First-principles data

Task: estimate the HSE06+D3(BJ) result for ZrTe2S (P21/m) (remark: doubtful: it includes the strain energy of another functional's geometry).
Answer: mixing energy relative to ZrS3 and ZrTe3 in the P21/m structure 32.75 meV/atom